Cs10MnGa9O20(OH)4 (P1, no. 1) / r2SCAN+rVV10 / volume: 16.9 Å³/atom
Sc3MgPtP5 (P21/m) / r2SCAN+rVV10 / volume: 18.0 Å³/atom
La2CuSiN4 (P4mm, no. 99) / r2SCAN / volume: 13.0 Å³/atom
RuNb2O6 (Pbcn) / r2SCAN+U / volume: 11.3 Å³/atom
NaPmO2 (R-3m, no. 166) / r2SCAN / volume: 15.0 Å³/atom
K3Ag3P2 (R-3m, no. 166) / r2SCAN+rVV10 / volume: 25.7 Å³/atom
Y2PtSe5 (P21/m, no. 11) / r2SCAN+rVV10 / volume: 26.3 Å³/atom
Cs2TlMnBr3Cl3 (I4/mmm, no. 139) / HSE06 / volume: 34.2 Å³/atom